Calculated properties

LDA predicts that a neutral arsenic vacancy defect (Vac_As) (site 1 of 4) in As4 Ga6 In1 Sb3 (P1, no. 1) (28-atom supercell, elemental reference states) (remark: doubtful: it includes the strain energy of another functional's geometry) has a formation energy of 3.1 eV.
HSE06 predicts that neutral antisite rhodium on the lanthanum sublattice (Rh_La) in Ca1 La1 Rh2 (P4/mmm, no. 123) (32-atom supercell, elemental reference states) (remark: doubtful: it includes the strain energy of another functional's geometry) has a formation energy of 3.2 eV.
BEEF-vdW predicts that a neutral oxygen vacancy defect (Vac_O) (site 1 of 2) in Cr2 K2 O8 Pb1 (R-3m, no. 166) (26-atom supercell, elemental reference states) (remark: doubtful: it includes the strain energy of another functional's geometry) has a formation energy of 3.9 eV.
PET-OMAD-S (machine-learned potential) predicts that a neutral yttrium vacancy defect (Vac_Y) in Bi1 Pt2 Y2 (P4/mbm, no. 127) (30-atom supercell, elemental reference states) has a formation energy of 4.1 eV.
LDA predicts that a neutral Li interstitial in RbKPb2As2 (P3m1) (24-atom cell, from the pure elements) (remark: doubtful: it includes the strain energy of another functional's geometry) has a formation energy of -0.1 eV.
r2SCAN+rVV10 predicts that a neutral molybdenum vacancy defect (Vac_Mo) (site 2 of 2) in As3 Mo3 Rb2 (P-6m2, no. 187) (32-atom supercell, elemental reference states) (remark: doubtful: it includes the strain energy of another functional's geometry) has a formation energy of 2.1 eV.
MACE-MPA-0 (machine-learned potential) predicts that a neutral barium vacancy defect (Vac_Ba) in As2 Ba1 Mg2 O8 (R-3, no. 148) (52-atom supercell, elemental reference states) has a formation energy of 9.0 eV.
r2SCAN gives a neutral Cd vacancy (site 2 of 3) in Cd3Hg2Te5 (Cm) (30-atom cell, from the pure elements) (remark: doubtful) a formation energy of 2.5 eV.
optB86b-vdW predicts that a neutral strontium vacancy defect (Vac_Sr) in Ag1 Cu1 Ge2 Sr1 (I-4m2, no. 119) (25-atom supercell, elemental reference states) (remark: doubtful: it includes the strain energy of another functional's geometry) has a formation energy of 3.9 eV.
LDA predicts that a neutral zinc vacancy defect (Vac_Zn) in La3 O1 Zn1 (Imma, no. 74) (30-atom supercell, elemental reference states) (remark: doubtful: it includes the strain energy of another functional's geometry) has a formation energy of 1.9 eV.
mBEEF gives a neutral indium vacancy defect (Vac_In) (site 3 of 3) in Ga1 In5 P4 Sb2 (C222, no. 21) (24-atom supercell, elemental reference states) (remark: doubtful: it includes the strain energy of another functional's geometry) a formation energy of 3.7 eV.
PBEsol predicts that neutral antisite sodium on the sulfur sublattice (Na_S) in Na2 O3 S1 (P-3, no. 147) (36-atom supercell, elemental reference states) has a formation energy of 6.8 eV.
MACE-MPA-0 (machine-learned potential) predicts that neutral antisite lanthanum on the gallium sublattice (La_Ga) in Ga2 Ir2 La1 (I4/mmm, no. 139) (25-atom supercell, elemental reference states) has a formation energy of 1.8 eV.
HSE06 predicts that a neutral cadmium vacancy defect (Vac_Cd) in Cd1 Pb1 S1 Te1 (Pmm2, no. 25) (32-atom supercell, elemental reference states) (remark: doubtful: it includes the strain energy of another functional's geometry) has a formation energy of 0.6 eV.
PET-OMat-S (machine-learned potential) predicts that a neutral scandium vacancy defect (Vac_Sc) (site 2 of 2) in Al2 N6 Sc3 Y1 (P2/m, no. 10) (24-atom supercell, elemental reference states) has a formation energy of 7.6 eV.
LDA gives a neutral magnesium vacancy defect (Vac_Mg) in C1 Mg1 Ti2 (P6_3/mmc, no. 194) (32-atom supercell, elemental reference states) (remark: doubtful: it includes the strain energy of another functional's geometry) a formation energy of 1.8 eV.